Computed values

formula & system & theory & remark & E − E$_{wz}$ [meV per formula unit] \\
\hline
ZB GaN containing 50% yttrium (cation basis) & stress-free, Ga$_{24}$Y$_{24}$N$_{48}$ SQS supercell, one configuration & HSE06 on r2SCAN+rVV10 geometries & not checked against measurements & 138.6 \\
zinc blende GaN with Si on 6.25% of the cation sites and compensating vacancies on 2.08% of the cation sites & stress-free, one quasi-random Ga44Si3N48 cell & r2SCAN meta-GGA & not checked against measurements & 20.3 \\
Ca/Zr co-substituted GaN in the layered hexagonal phase, kept flat, with cation-site fractions of 16.7% and 16.7%, respectively & stress-free, Ga$_{32}$Ca$_8$Zr$_8$N$_{48}$ SQS supercell, one configuration & r2SCAN+rVV10 & not checked against measurements & 235.5 \\
rock salt GaN with Ca on 8.33% of the cation sites and Zr on 8.33% of the cation sites & stress-free, one quasi-random Ga40Ca4Zr4N48 cell & r2SCAN+rVV10 & this method missed its lab check & 599.1 \\
NaCl-type Al$_{0.67}$Sc$_{0.33}$N with Gd substituting 16.7% of the cations & stress-free, Al$_{24}$Sc$_{16}$Gd$_8$N$_{48}$ SQS supercell, one configuration & r2SCAN+rVV10 & this method missed its lab check & 138.1 \\
Mg/Ti co-substituted AlN in the layered hexagonal phase, kept flat, with cation-site fractions of 16.7% and 16.7%, respectively & stress-free, Al$_{32}$Mg$_8$Ti$_8$N$_{48}$ SQS supercell, one configuration & HSE06 on r2SCAN+rVV10 geometries & not checked against measurements & 77.3 \\
layered hexagonal (held flat) GaN with Sc on 41.7% of the cation sites, with the dopants confined to every second basal plane & stress-free, Ga28Sc20N48 cell & HSE06 on r2SCAN+rVV10 geometries & not checked against measurements & 160.3 \\
rs-AlN with 12.5 cation% Zn and 12.5 cation% Hf & stress-free, Al$_{36}$Zn$_6$Hf$_6$N$_{48}$ SQS supercell, one configuration & r2SCAN meta-GGA & the same calculation in r2SCAN+rVV10 missed its lab check & 300.2 \\
(Zn, O)-codoped Al$_{0.75}$Sc$_{0.25}$N in the layered hexagonal structure (buckling fixed at zero, 2.08% cation and 2.08% anion substitution, respectively) & stress-free, Al$_{35}$Sc$_{12}$ZnN$_{47}$O SQS supercell, one configuration & r2SCAN meta-GGA & not checked against measurements & 132.8 \\
ZB Al$_{0.83}$Sc$_{0.17}$N containing 12.5% lutetium (cation basis) & stress-free, Al$_{34}$Sc$_8$Lu$_6$N$_{48}$ SQS supercell, one configuration & HSE06 on r2SCAN+rVV10 geometries & not checked against measurements & 106.8 \\
zinc-blende Al$_{0.75}$Sc$_{0.25}$N co-doped with 8.33% Hf on the cation sublattice and 8.33% C on the anion sublattice & stress-free, Al$_{32}$Sc$_{12}$Hf$_4$C$_4$N$_{44}$ SQS supercell, one configuration & DFT (PBEsol) & not checked against measurements & 128.4 \\
ZB ZnO containing 41.7% beryllium (cation basis) & stress-free, Zn$_{28}$Be$_{20}$O$_{48}$ SQS supercell, one configuration & DFT-LDA & not checked against measurements & -13.2 \\
NaCl-type AlN with B substituting 16.7% of the cations & stress-free, Al$_{40}$B$_8$N$_{48}$ SQS supercell, one configuration & r2SCAN+rVV10 & this method missed its lab check & 391.3 \\
layered h-GaN (constrained flat) with 50% Sc on the cation sublattice and the dopants restricted to every other c-plane & Ga$_{24}$Sc$_{24}$N$_{48}$ supercell, zero stress & DFT-LDA & not checked against measurements & 81.2 \\
Ca/Hf co-substituted GaN in the layered hexagonal phase, kept flat, with cation-site fractions of 12.5% and 12.5%, respectively & stress-free, Ga$_{36}$Ca$_6$Hf$_6$N$_{48}$ SQS supercell, one configuration & r2SCAN meta-GGA & not checked against measurements & 288.4 \\
ZB Al$_{0.83}$Sc$_{0.17}$N containing 4.17% indium (cation basis) & stress-free, Al$_{38}$Sc$_8$In$_2$N$_{48}$ SQS supercell, one configuration & HSE06 on r2SCAN+rVV10 geometries & not checked against measurements & 73.3 \\
(Be, O)-codoped Al$_{0.67}$Sc$_{0.33}$N in the layered hexagonal structure (buckling fixed at zero, 4.17% cation and 4.17% anion substitution, respectively) & stress-free, Al$_{30}$Sc$_{16}$Be$_2$N$_{46}$O$_2$ SQS supercell, one configuration & DFT-LDA & not checked against measurements & 44.9 \\
layered hexagonal (held flat) GaN with compensating vacancies on 2.08% of the cation sites and compensating vacancies on 2.08% of the N sites & Ga$_{47}$N$_{47}$ supercell, zero stress & r2SCAN+rVV10 & not checked against measurements & 417.7 \\
rocksalt (RS) Al$_{0.75}$Sc$_{0.25}$N supercell with substitutional doping of 4.17 Zn per 100 cations and 4.17 O per 100 anions & stress-free, Al$_{34}$Sc$_{12}$Zn$_2$N$_{46}$O$_2$ SQS supercell, one configuration & r2SCAN+rVV10 & this method missed its lab check & 178.1 \\
rock salt AlN with In on 4.17% of the cation sites & stress-free, one quasi-random Al46In2N48 cell & DFT-LDA & the same calculation in r2SCAN+rVV10 missed its lab check & 255.2 \\
Ca/Zr co-substituted AlN in the layered hexagonal phase, kept flat, with cation-site fractions of 12.5% and 12.5%, respectively & stress-free, Al$_{36}$Ca$_6$Zr$_6$N$_{48}$ SQS supercell, one configuration & HSE06 on r2SCAN+rVV10 geometries & not checked against measurements & 165.7 \\
Mg/Si co-doped zinc-blende GaN (4.17% Mg and 4.17% Si, as fractions of cation sites) & stress-free, Ga$_{44}$Mg$_2$Si$_2$N$_{48}$ SQS supercell, one configuration & DFT (PBEsol) & not checked against measurements & 18.9 \\
layered hexagonal (held flat) GaN with Gd on 41.7% of the cation sites & stress-free, one quasi-random Ga28Gd20N48 cell & DFT (PBEsol) & not checked against measurements & 185.1 \\
rs-AlN with 8.33 cation% Mg and 8.33 cation% Hf & stress-free, Al$_{40}$Mg$_4$Hf$_4$N$_{48}$ SQS supercell, one configuration & r2SCAN+rVV10 & this method missed its lab check & 212.2 \\